Formula  Space group  Case  Functional  Result
Sc5SiTe4(100) surface  I4/m, No. 87  t_film = 13.6 Å  r2SCAN+D3(BJ)-ATM  electronic density of states near the Fermi level (within about 0.2 eV) 0.653 states/eV per atom
Al2C3Nb2Ti3  R3m, No. 160  -  r²SCAN  formation energy per atom -0.82 eV atom⁻¹